rhombohedral Hf2In2N (space group R-3m, No. 166)
functional: r2SCAN+SOC
enthalpy of formation: -0.90 eV/atom

orthorhombic Fe2CoNi (space group F222, No. 22)
functional: optB86b-vdW
density of states N(E) averaged over approximately EF ± 0.4 eV: 1.115 states/eV per atom
spin polarization around the Fermi energy: -27.34 %
maximum spin magnetic moment on a single atom: 2.512 μB